## chalcopyrite AlAgS2, Te-for-Al substitution (TeAl), 1-in-10 replacement
WC results
net spin moment of the cell: 1 μB
largest spin moment on one atom: 0.413 μB